Simulation summary

Re [P63/mmc], Rh migration by the vacancy mechanism, on Re's site, paired with a vacancy of Re | optB86b-vdW on r2SCAN geometries (remark: not checked against measurements) | migration barrier (in all three dimensions): 2.04 eV | top of the highest hop in which the guest moves (above the lowest guest-vacancy pair): 2.04 eV | solute-vacancy binding energy (positive if they attract): 0.05 eV
amorphous InGaZnO4 with 6.9 OH per nm², band of the Ga-O stretch of OH bonded to Ga (the lower in wavenumber of 2 such; one mode per cell) at the reacting site before the step O-GaMe2* + H2O → O-GaMe(OH)* + CH4 (earlier: GaMe3 binds at O-H and loses Me as CH4), 1.2 nm² cell | rev-vdW-DF2 (remark: one small patch, and a learned potential made the glass) | mean length of the stretching bonds: 1.837 Å
bare monoclinic HfO2(001), ordered monolayer of the phosphonic acid C7H9O3P (R-PO(OH)2 → RPO3H* + H*, R = benzyl, H* on a surface anion), 3.79 molecules per nm², 2 per cell | BEEF-vdW on rev-vdW-DF2 geometries (remark: this kind of calculation missed its lab check; such changes were mostly too negative; the surface may rebuild to a lower form; includes a rearrangement of the surface) | change in work function on coating (the step in the vacuum level, with no band bending): -1.45 eV
MoO2Br2 adsorbed on Si-terminated tetragonal MoSi2(112) precovered with 5.6 I per nm², 1.24 nm² cell | RPBE//rev-vdW-DF2 (remark: the same calculation in rev-vdW-DF2 missed its lab check on clean surfaces; the surface itself rearranges; the layer rearranges into a higher form than its reference, and a lower one may exist; the search may have missed a lower arrangement of the layer) | adsorption energy (negative if bound): 0.52 eV
reactant complex of the gas-phase ligand exchange ScCp2Cl + Al(CH3)3 → Sc(CH3)CpCl + Al(CH3)2Cp, in the singlet electronic state | ωB97M-V//ωB97X-D3(BJ) (remark: not checked against measurements) | enthalpy at 298 K relative to the separated reactants: -112.9 kJ/mol
the reaction Rh(cod)(Cp)* → Rh(cyclo[CH2CH2CHCHCH2CHCHCH])(Cp)* + H* on Rh(211) precovered with 7.9 O per nm², 1.78 nm² cell, cod: 1,5-cyclooctadiene | r2SCAN+rVV10//rev-vdW-DF2 (remark: the same calculation in rev-vdW-DF2 missed its lab check on clean surfaces' barriers; the surface itself rearranges; the layer rearranges into a higher form than its reference, and a lower one may exist; an adsorbate's ring lies on the surface, and has nearly left its metal; the barrier may be too high, as the path starts above the reactants' lowest state; the slab's lower magnetic state isn't used) | activation barrier from the adsorbed reactant: 1.07 eV
W2C [P-31m], interstitial Na (Na_i) diffusion | r2SCAN (remark: not checked against measurements) | migration barrier (within the (001) plane): 1.47 eV | migration barrier (in all three dimensions): 2.78 eV | solution energy at the highest saddle (against bulk Na): 7.74 eV
AlH2(CH2CHCH2)* → AlH(CH2CHCH2)* + H* on the Al-terminated NiAl(100) surface | RPBE//rev-vdW-DF2 (remark: this method puts whole depositions too far uphill) | reaction energy (each species adsorbed separately): 0.01 eV
transition state of the gas-phase protolysis Ni(dmap)2 + CH3OH → Ni(CH3O)(dmap) + Hdmap, singlet path; Hdmap: 1-dimethylamino-2-propanol, dmap: 1-dimethylamino-2-propoxide | ωB97X-V (remark: spin-contaminated) | Ni-N distance (breaking bond): 2.04 Å | Ni-N Mayer bond order (breaking bond): 0.76 | H-O distance (breaking bond): 1.28 Å | H-O Mayer bond order (breaking bond): 0.39 | Ni-O distance (forming bond): 2.16 Å | Ni-O Mayer bond order (forming bond): 0.30
interstitial O near SiO2 on the (0001) and (000-1) faces of 4H-SiC, 0.6 Å into the amorphous SiO2 from interface 2, the C face, (000-1), of 4H-SiC against SiO2, bonded to 1 C + 2 Si at charge +2, bonded to 2 Si at charge -2 | HISS (remark: one site in one model; one charge is only metastable; the same calculation in HSE06 missed its lab check) | transition level above valence band of 4H-SiC (+1/0): -0.89 eV
SiH4 on Si-terminated NbSi2(10-12) with 6.5 Br atoms per nm² preadsorbed, simulation cell of 1.53 nm² in the surface plane | RPBE//rev-vdW-DF2 (remark: the same calculation in rev-vdW-DF2 missed its lab check on clean surfaces; the surface itself rearranges) | adsorption energy (negative if bound): 0.13 eV
RhCl_ad on the RhAl(110) facet terminated by both Al and Rh and already bearing Al(CH3) at a surface density of 6.9 nm⁻², simulation cell of 1.01 nm² in the surface plane | rev-vdW-DF2 (remark: this method missed its lab check on clean surfaces; an adsorbed state may be short-lived) | formation energy (against Rh(s), HCl(g) and H2(g)): -2.08 eV | change in adsorption energy from the clean surface (positive if weaker): -1.93 eV
gaseous Al(acac), name: (acetylacetonato)aluminium | binary-encounter-Bethe (BEB) theory on Hartree-Fock orbitals with an ωB97M-V threshold (remark: this method missed its lab check) | peak total electron-impact ionization cross section: 16.5 Å²
Si [Fd-3m], brittle cleavage parallel to the (310) crystallographic plane, stepped cleavage, 10.18 × 10.18 Å surface cell, γ = 115° | r2SCAN+rVV10 on r2SCAN geometries (remark: not checked against measurements) | relaxed work of separation (both faces together, for the lowest structure found in r2SCAN): 3.56 J/m²
outward transport of hydrogen atoms at the PtSi (011) facet terminated by silicon, axes b < a < c, the most weakly bound atom of an adsorbed layer of 10.1 H atoms/nm² (8 per cell), with the others left on the surface, from its most stable site up to 2.37 Å deep to that on the surface, no tunneling | rev-vdW-DF2 + harmonic transition-state theory (remark: not checked against measurements) | log10 of the rate constant in s⁻¹ (200 °C): 10.4 | log10 of the rate constant in s⁻¹ (300 °C): 10.8 | log10 of the rate constant in s⁻¹ (400 °C): 11.1
atomic H on the Si-terminated C49-TiSi2(021) surface, axes a < c < b, 1.2 H atoms/nm², most stable site | rev-vdW-DF2 (remark: this method missed its lab check on pure metals; the real surface would probably be partly covered by its own adatoms) | adsorption energy (H taken from gaseous ½ H2, negative if exothermic): -0.35 eV
F- and NH-terminated amorphous Si3N4 (4.3 and 4.3 per nm², respectively), N atom (bonded to 2 C, and to Si of the surface) of intact adsorbed pyridine, adsorbed at an areal density of 0.86/nm² | r2SCAN ΔSCF on r2SCAN+rVV10 geometries (remark: not checked against measurements; one small patch, and a learned potential made the glass; the surface is metastable, as it has a lower form) | initial-state part of the N 1s shift (relative to N bonded to 2 C in gaseous pyridine): 2.64 eV
wurtzite BeO, Si_Be, charge state +2 | PBEsol (partly with r2SCAN force constants) + T-matrix (remark: not checked against measurements; the defect's scattering is probably a little low; a charged defect's resonance can depend on the cell's size; the force constants are rough) | lowest resonant phonon-scattering frequency (sharp or broad, from the scattering phase shifts): 9.0 THz
Hf0.5Zr0.5O2:Ba (Pca2₁, 3.12% cation-site substitution, 1.56% of O sites vacant for charge balance), epitaxially strained to the (001) plane of the polar phase at 0% biaxial strain, in its own lowest-energy orientation, single Zr16Hf15BaO63 SQS | r2SCAN (remark: not checked against measurements) | energy relative to the polar Pca21 film: 0.0 meV per formula unit
α-cristobalite SiO2(101) with 4.9 single silanols per nm², reaction O-H* + CrO2Cl2 → O-CrO2Cl* + HCl (first ligand exchange), 1.63 nm² cell | r2SCAN+rVV10 (remark: this method missed its lab check on barriers) | activation barrier (from the adsorbed state): 0.69 eV | transition-state energy (relative to the separated reactants): 0.25 eV | reverse barrier (from the adsorbed products): 0.50 eV | overall barrier (largest rise from any state to a later one, desorption included): 0.69 eV
amorphous multicomponent oxide with In, Ga and Zn cations in a mole ratio of 1:3:2, Ga atom (bonded to 4 O; 3.56 Å from the defect) at an O vacancy (charge +2; the missing O was bonded to 2 In, 1 Ga and 1 Zn; nearest metals Zn at 2.2 Å, In at 2.3 Å, In at 2.3 Å, Ga at 2.9 Å and Ga at 3.2 Å) | LAK on r2SCAN geometries (remark: such values missed their lab check; a learned potential made the glass; the sign means little, as η is near 1) | quadrupole coupling C_Q of ⁷¹Ga: -17.6 MHz
rutile SnO2 [P42/mnm], Hg on Sn's site, charge +1, spin 1/2, about C2h symmetry, nucleus: Sn with 6 O at 2.04 to 2.13 Å, 3.88 Å from the atom with the most spin, mean of 2 alike | r2SCAN on HSE06 geometries (remark: the isotropic part lacks core polarization) | isotropic ¹¹⁹Sn hyperfine coupling a: 24.5 MHz | axial ¹¹⁹Sn hyperfine coupling b (A∥ = a + 2b): -0.66 MHz
elementary step Zn(C2H5)2* → Zn(C2H5)* + C2H5* on Ru(0001) at an Zn precoverage of 15.7 nm⁻², simulation cell of 1.02 nm² in the surface plane | rev-vdW-DF2 (remark: this method missed its lab check on clean surfaces' barriers; the clean surface's value is doubtful) | energy of the transition state less that on the clean surface, both relative to the gas: 0.85 eV
Ni(111) with an adatom, reaction Ni(CO)* + CO(g) → Ni(CO)2* at the added Ni atom (originally bonded to 3 Ni), lateral cell area of 1.30 nm² | rev-vdW-DF2//r2SCAN+rVV10 (remark: not checked against measurements) | reaction energy of the ligand's uptake: -2.14 eV